Simulation summary

crystal & space group & functional & remark & E$_{mix}$ (ref. CoNi$_2$Si$_6$ and PdNi$_2$Si$_6$, both I4/mmm) [meV/atom] \\
\hline
CoPdNi$_4$Si$_{12}$ & Cmmm, No. 65 & DFT (PBEsol) & doubtful & 7.249 \\